Simulation summary

Calculations on MoBr3 in P63/mcm with r2SCAN+rVV10 yield a net moment of 0.00 μB/atom.